Simulation summary

Na₂MgAlF₇ weberite by r2SCAN+rVV10 -> magnetic moment 0.00 μ_B/atom